## fcc Co, Pt_Co defect, sublattice concentration 1/27
LDA results
density of states N(E) averaged over approximately EF ± 0.4 eV: 1.292 states/eV per atom
spin polarization near the Fermi level: -40.87 %
net magnetic moment of the simulation cell (spin only): 40.81 μB
largest on-site spin moment: 1.615 μB

## CoSi2 (space group R-3m), Au_Co defect, -1% biaxial strain in the (111) plane, 1/8 doping
LDA results
density of states N(E) averaged over approximately EF ± 0.4 eV: 0.283 states/eV per atom

## CoAgCu2 (space group P3m1)
r2SCAN results
density of states N(E) averaged over approximately EF ± 0.4 eV: 0.460 states/eV per atom
spin polarization near the Fermi level: -39.56 %
largest on-site spin moment: 2.063 μB

## ordered InP0.5Sb0.5 (space group R3m), S_Sb defect, sublattice concentration 1/7
PBE results
density of states N(E) averaged over approximately EF ± 0.4 eV: 0.120 states/eV per atom

## CsCl-type TiFe
PBEsol results
density of states N(E) averaged over approximately EF ± 0.4 eV: 0.424 states/eV per atom

## L12 Pd3Fe, V_Fe⁰ defect, 32-atom host supercell
PBEsol results
density of states N(E) averaged over approximately EF ± 0.4 eV: 0.952 states/eV per atom
spin polarization near the Fermi level: -35.24 %
largest on-site spin moment: 3.272 μB

## In2GaSb3 (space group P3m1), V_In⁰ defect (site 1 of 2), 24-atom host supercell
PBE+D3 results
density of states N(E) averaged over approximately EF ± 0.4 eV: 0.352 states/eV per atom

## TiNbAl6 (space group P4/mmm), Sn_Al defect (next to 8 Al and 4 Nb), sublattice concentration 1/24
TPSS results
density of states N(E) averaged over approximately EF ± 0.4 eV: 0.298 states/eV per atom

## Au2Cu2In3Sn (space group P3m1), Ni_Au defect (next to 2 Cu, 3 In and 3 Sn), 25% Ni doping
PBE results
density of states N(E) averaged over approximately EF ± 0.4 eV: 0.401 states/eV per atom

## ScNbSi4 (space group I4/mmm), V_Sc⁰ defect, 24-atom host supercell
PBEsol results
density of states N(E) averaged over approximately EF ± 0.4 eV: 0.493 states/eV per atom

## Pd2Pt4Ge3 (space group Amm2)
PBEsol results
density of states N(E) averaged over approximately EF ± 0.4 eV: 0.225 states/eV per atom

## TaW2N3 (space group Amm2), under -1.5% of biaxial strain in the (100) plane ({0001} on the underlying hexagonal axes)
PBEsol results
density of states N(E) averaged over approximately EF ± 0.4 eV: 0.418 states/eV per atom

## ordered Ta0.5Nb0.5Ru (space group P4/mmm)
PBE results
density of states N(E) averaged over approximately EF ± 0.4 eV: 0.837 states/eV per atom

## In5Ga2Sb7 (space group R3m)
PBEsol results
remark: doubtful
density of states N(E) averaged over approximately EF ± 0.4 eV: 0.053 states/eV per atom

## ZrNbO4 (space group P-4m2), V_O⁰ defect (4-fold site), 24-atom host supercell
r2SCAN results
remark: doubtful
density of states N(E) averaged over approximately EF ± 0.4 eV: 0.311 states/eV per atom

## MoWPt3Au3 (space group I4mm)
PBE results
density of states N(E) averaged over approximately EF ± 0.4 eV: 1.495 states/eV per atom
mixing enthalpy with respect to P4mm Mo2Pt3Au3 and P4mm W2Pt3Au3: -1.583 meV per atom

## ordered Zr0.5Ti0.5Si (space group Pmn21), Ge_Si defect (next to 2 Si, 4 Ti and 3 Zr), 25% Ge doping
LDA results
density of states N(E) averaged over approximately EF ± 0.4 eV: 0.353 states/eV per atom

## TaWS4 (space group P-6m2), neutral W vacancy, 24-atom cell
PBE+rVV10L results
density of states N(E) averaged over approximately EF ± 0.4 eV: 0.634 states/eV per atom

## TaNbCN (space group P3m1), Se_N defect, 11.1% Se doping
PBEsol results
density of states N(E) averaged over approximately EF ± 0.4 eV: 0.476 states/eV per atom

## Th3Al2 (space group P4/mbm), neutral Th vacancy (6-fold site), 30-atom cell
PBEsol results
density of states N(E) averaged over approximately EF ± 0.4 eV: 1.137 states/eV per atom

## Si4CGe3 (space group Amm2), S_C defect, sublattice concentration 1/4
optB88-vdW results
density of states N(E) averaged over approximately EF ± 0.4 eV: 0.104 states/eV per atom

## FePd3Cu3Al (space group P-4m2)
PBE results
density of states N(E) averaged over approximately EF ± 0.4 eV: 0.591 states/eV per atom
spin polarization near the Fermi level: -56.22 %
largest on-site spin moment: 3.017 μB

## Mg3Ni18Pt2B6 (space group Fmm2), middle dopant–dopant configuration
PBEsol results
remark: doubtful
density of states N(E) averaged over approximately EF ± 0.4 eV: 0.718 states/eV per atom

## NbMoB4 (space group P6/mmm), Hf_Nb defect, sublattice concentration 1/4
r2SCAN results
density of states N(E) averaged over approximately EF ± 0.4 eV: 0.349 states/eV per atom